According to PBEsol+DMFT, P$_{\mathrm{C}}$ in rhombohedral chromium carbide Cr$_{2}$C (R-3m) (14.3% P) has a largest local d moment surviving at long times in the paramagnet of 0.342 μB and a largest instantaneous d-electron local moment of 1.991 μB. At the SG4 level, tetragonal intermetallic WCo$_{5}$Al$_{4}$ (P4/mmm) shows a DOS near E$_{F}$ (about ±0.2 eV) of 0.461 states/eV per atom. At the HSE level, Se$_{\mathrm{S}}$ in monoclinic RuPS (P2$_{1}$/c) (1 in 12) shows a substitution energy of 0.53 eV. According to GGA-PBEsol, a neutral Ag vacancy in Sc2PdAg (P4/mmm) (32-atom cell, from the pure elements) has a defect formation energy of 1.40 eV. According to HSE, tetragonal barium magnesium bismuth hydride BaMgBiH (P4/nmm) has a unit-cell edge length a of 4.718 Å, a cell length c of 9.544 Å, a theoretical density of 5.810 g/cm3, an average nearest-neighbor distance of 2.826 Å and a separation of the closest pair of atoms of 2.690 Å. At the r²SCAN level, monoclinic InGa$_{5}$P$_{4}$As$_{2}$ (Pm) shows a unit-cell edge length a of 6.868 Å, a cell length b of 3.951 Å and a cell length c of 9.689 Å. At the MS-B86bl level, Fe$_{\mathrm{Pt}}$ in hexagonal intermetallic Pt$_{2}$Sn$_{3}$ (P6$_{3}$/mmc) (25% Fe) shows a DOS near E$_{F}$ (about ±0.4 eV) of 0.370 states/eV per atom, a spin polarization ratio near the Fermi energy of -15.54 %, a net magnetic moment of the simulation cell (spin only) of 1.905 μB and a largest on-site spin moment of 1.982 μB. According to HSE, MgSc3Ni2 (P4/mmm) (remark: doubtful: it includes the strain energy of another functional's geometry) has a formation energy per atom of -0.37 eV per atom. At the rVV10 level, a 2D slab of rhombohedral niobium vanadium telluride Nb$_{3}$VTe$_{8}$ (R-3m) (2 layers) (remark: not the ground state) shows a cleaving energy of 0.46 J/m^2. According to r²SCAN, Pb$_{\mathrm{Ag}}$ in a sheet of silver hafnium chloride Ag$_{2}$HfCl$_{6}$ (1 in 8) has an E$_{vac}$ − E$_{F}$ of 3.85 eV. At the r²SCAN level, the monoclinic Ge$_{3}$Te$_{4}$(110) surface (C2/m) (11.4 Å film) shows an average nearest-neighbor distance of 2.704 Å, a film thickness (nucleus to nucleus) of 10.89 Å and a separation of the closest pair of atoms of 2.619 Å. At the r²SCAN level, Hf$_{\mathrm{Nb}}$ (site 2 of 2) in rhombohedral tantalum niobium carbide Ta$_{5}$Nb$_{3}$C$_{8}$ (R-3m) (11.1% Hf) shows a unit-cell edge length a of 3.164 Å, a cell length c of 62.07 Å, an average distance from the dopant site to its 6 nearest neighbors of 2.267 Å and a change in average atomic volume of 0.373 %.